Formula, Case, Functional, Remark, Quadrupole coupling C_Q of ⁶⁷Zn [MHz]
amorphous InGaZnO4 of low density (4.75 g/cm³), "Zn atom (bonded to 4 O; 3.32 Å from the defect) at an O vacancy (charge +2; the missing O was bonded to 2 In and 2 Zn; nearest metals Zn at 1.9 Å, Zn at 2.3 Å, In at 2.3 Å, In at 3.0 Å and Zn at 3.3 Å)", LAK on r2SCAN geometries, such values missed their lab check; a learned potential made the glass; the structure isn't a minimum in HSE06; includes a lasting rearrangement of the glass, 47.7